| crystal | symmetry | case | theory | remark | result | experiment |
|---|---|---|---|---|---|---|
| C7H6N4Zn | C2/c | - | r²SCAN+rVV10 | without LO-TO splitting | ω_max(Γ) 3214 cm^-1 | - |
| lithium zinc orthosilicate (Li2ZnSiO4) | P21/c | at 300 K | DFT (r2SCAN) | - | κ_L along a in a single 100 nm grain 5.5 W m-1 K-1; lattice thermal conductivity along the b axis within a single 100 nm grain 4.7 W m-1 K-1; single-grain lattice thermal conductivity κ_l (c axis, 100 nm grain) 5.3 W m-1 K-1 | - |
| AgZnFeF6 | P-31c | - | r²SCAN+U and HSE06 | - | static k value 6.8 | - |
| NiIn2Se4 | P1 | at 300 K | r²SCAN+rVV10 | - | cubic-to-harmonic force ratio in percent at classical thermal displacements 21; four-phonon scattering as a percentage of all scattering of heat-carrying phonons 11; percentage of lattice thermal conductivity from wave-like tunnelling 3 | - |
| ordered Hg0.5Cd0.5S | P3m1 | - | r²SCAN+rVV10 and r²SCAN | - | electron polaron coupling constant α 0.404; e⁻ polaron binding energy 11 meV; polaron mass for electrons 0.078 m0; hole Fröhlich parameter α_h 1.18; binding energy of the hole polaron 33 meV; averaged LO-phonon energy E_LO 27 meV | - |
| LaMg2TaN4 | Pmn21 | at 300 K | DFT (r2SCAN) | - | median speed of heat-carrying phonons along the lowest-κ direction 1.9 km/s; median τ_ph (heat carriers, lowest-κ direction) 34 ps | - |
| KC3O5N4H | P-1 | - | DFT (r2SCAN) | - | vibrational free energy at 50 K 134 meV atom⁻¹; vibrational free energy at 100 K 131 meV atom⁻¹; vibrational free energy at 200 K 121 meV atom⁻¹; vibrational free energy at 298 K 106 meV atom⁻¹; vibrational free energy at 600 K 34 meV atom⁻¹; vibrational free energy at 1000 K -106 meV atom⁻¹ | - |
| L12 ScIr3 | Pm-3m | - | DFT (r2SCAN) | - | high-frequency edge of the phonon DOS 259 cm^-1; phonon band center 150 cm^-1; Debye temperature from the mean phonon frequency 287 K; widest gap in the phonon density of states 50 cm^-1; E_ZPE 27.8 meV atom⁻¹; specific heat at constant volume at 298 K 0.153 J/(g K) | - |
| Ca3P2 | Ia-3 | at 600 K | r²SCAN+rVV10 | - | κ_L 2.4 W m-1 K-1; isotopically pure lattice thermal conductivity 2.5 W m-1 K-1; polycrystalline lattice thermal conductivity (100 nm grain size) 1.9 W m-1 K-1; lattice heat diffusivity 1.8 mm²/s; constant-volume volumetric heat capacity ρc_v 1.36 MJ/(m³ K); heat-capacity-weighted mean anharmonic linewidth relative to frequency (%) 2.2 | - |
| La2Br5 | P21/m | at 300 K | r²SCAN+rVV10 | - | frequency at 50% cumulative lattice thermal conductivity 30 cm^-1; frequency at 90% cumulative lattice thermal conductivity 82 cm^-1 | - |
| Ni2AuSn4 | R-3m | - | DFT (r2SCAN) | - | critical temperature for superconductivity with Coulomb parameter μ* = 0.10 0.00 K; critical temperature for superconductivity with Coulomb parameter μ* = 0.16 0.00 K | - |
| Si2Te | Cmcm | at 600 K | r²SCAN+rVV10 | - | median free path of the heat carriers 16 nm; median speed of heat-carrying phonons 2.4 km/s; κ-weighted median phonon relaxation time 6.0 ps | - |
| trithorium tetranitride (Th3N4) | R-3m | - | DFT (r2SCAN) | - | rms displacement of Th along c at 298 K 0.067 Å; u_rms of Th perpendicular to c at 298 K 0.069 Å; rms displacement of N along c at 298 K 0.093 Å; u_rms of N perpendicular to c at 298 K 0.093 Å | - |
| In7RhGeO8 | F-43m | - | DFT (r2SCAN) | - | maximum TSM electromechanical coupling k² 3.8 %; maximum effective transverse piezoelectric coefficient e_31,f 0.70 C/m²; maximum energy harvesting figure of merit 3.3 GPa | - |
| zinc tungsten oxide (ZnWO4) | P21/c | - | DFT (r2SCAN) | has imaginary modes; without LO-TO splitting | ω_max(Γ) 922 cm^-1 | ZnWO4 (wolframite, P2/c): highest zone-centre phonon = 906.9 cm⁻¹ (highest Raman-active mode (Ag); infrared modes not listed, Raman spectroscopy) |
| BaAl2Sb2O7 | R32 | mobile holes (h⁺) | HSE06 + spin-orbit coupling | - | thermopower S with 1e+18 carriers/cm³ at 600 K 694 uV/K; thermopower S with 1e+19 carriers/cm³ at 600 K 496 uV/K; thermopower S with 1e+20 carriers/cm³ at 600 K 301 uV/K; thermopower S with 1e+21 carriers/cm³ at 600 K 130 uV/K | - |